Calculated properties

AuCrS₂ [R3̄m, no. 166] / r2SCAN / net moment: 0.00 μB/atom
KSr₂CoO₄ [C2/c, no. 15] / r²SCAN+U / net moment: 0.50 μB/atom
BaThF₆ [P6̄m2, no. 187] / r2SCAN / net moment: 0.00 μB/atom
NdCuZnP₂ [P3m1, no. 156] / PBE (remark: 4f moments left out) / net moment: 0.00 μB/atom
K2BC3N3 [P-62m] / r2SCAN / net moment: 0.00 μB/atom
FeOCl·H₂O [Aem2, no. 39] / r²SCAN+rVV10 / net moment: 0.00 μB/atom
RbP₂ON₃ [P2₁, no. 4] / r²SCAN+rVV10 / net moment: 0.00 μB/atom
Mg3Bi7 [R-3m] / r²SCAN+rVV10 / net moment: 0.00 μB/atom
SbAs₃Se₆ [P1, no. 1] / r²SCAN+rVV10 / net moment: 0.00 μB/atom
PrOs₂B₂ [Fddd, no. 70] / PBE (remark: 4f moments left out) / net moment: 0.00 μB/atom
Y₂CBr₂ [R3̄m, no. 166] / r²SCAN+rVV10 / net moment: 0.00 μB/atom
Mg₂Rh₃Ga [P3̄m1, no. 164] / r2SCAN / net moment: 0.00 μB/atom
TlAgS [Cmme, no. 67] / optB86b-vdW / net moment: 0.00 μB/atom
Zr2O3S [P4/nmm] / PBE / net moment: 0.00 μB/atom
high-pressure delta-V₂O₅ / r2SCAN / net moment: 0.00 μB/atom
AsTeBr [P3m1, no. 156] / r²SCAN+rVV10 / net moment: 0.00 μB/atom